{"compound": "(101) face of α-cristobalite (SiO2) bearing 4.9 single silanols (≡Si–OH) per square nanometre", "system": "reaction O-H* + SiH2I2 → O-SiHI2* + H2 (first ligand exchange), 1.63 nm² surface cell", "method": "transition-state theory on r2SCAN+rVV10", "remark": "this method missed its lab check on barriers", "log10 of the rate of crossing the barrier in s⁻¹ (from the gas at 1 Torr, per free site, 100 °C)": -12.1, "log10 of the rate of crossing the barrier in s⁻¹ (from the gas at 1 Torr, per free site, 200 °C)": -9.6, "log10 of the rate of crossing the barrier in s⁻¹ (from the gas at 1 Torr, per free site, 300 °C)": -7.9, "log10 of the rate of crossing the barrier in s⁻¹ (from the gas at 1 Torr, per free site, 400 °C)": -6.7, "log10 of the rate constant of crossing the barrier in s⁻¹ (from the adsorbed state, 100 °C)": -6.4, "log10 of the rate constant of crossing the barrier in s⁻¹ (from the adsorbed state, 200 °C)": -2.6}
{"compound": "H-terminated Si(001)-(2×1) stepped surface whose SB step edges are not rebonded", "system": "reaction Si2H6(g) + H* → SiH3* + SiH4(g) (exchange with a surface group; the molecule's Si atom gives one of its own H atoms to the leaving group, and takes the surface's) at a surface Si atom at a step's edge, surface cell area 4.73 nm²", "method": "transition-state theory on ωB97M-V//r2SCAN+rVV10", "remark": "not checked against measurements", "log10 of the rate of crossing the barrier in s⁻¹ (from the gas at 1 Torr, per free site, 400 °C)": -8.1, "log10 of the rate of crossing the barrier in s⁻¹ (from the gas at 1 Torr, per free site, 600 °C)": -5.6, "log10 of the rate of crossing the barrier in s⁻¹ (from the gas at 1 Torr, per free site, 800 °C)": -4.0, "log10 of the rate of crossing the barrier in s⁻¹ (from the gas at 1 Torr, per free site, 1000 °C)": -2.9, "log10 of the rate constant of crossing the barrier in s⁻¹ (from the adsorbed state, 400 °C)": -0.8, "log10 of the rate constant of crossing the barrier in s⁻¹ (from the adsorbed state, 600 °C)": 2.2}
{"compound": "Ge(111) surface with each topmost Ge atom bonded to one H atom", "system": "etch step (*Ge)3GeH + HCl(g) → (*Ge)3GeCl + H2(g) (HCl replacing H), 1.25 nm² supercell", "method": "transition-state theory on HSE06-D3(BJ)//r2SCAN+rVV10 with a ωB97M-V cluster correction", "remark": "r2SCAN+rVV10 missed its lab check on barriers", "log10 of the rate of crossing the barrier in s⁻¹ (from the gas at 1 Torr, per free site, 25 °C)": -17.2, "log10 of the rate of crossing the barrier in s⁻¹ (from the gas at 1 Torr, per free site, 250 °C)": -8.1, "log10 of the rate of crossing the barrier in s⁻¹ (from the gas at 1 Torr, per free site, 600 °C)": -3.2, "log10 of the rate constant of crossing the barrier in s⁻¹ (from the adsorbed state, 25 °C)": -10.3}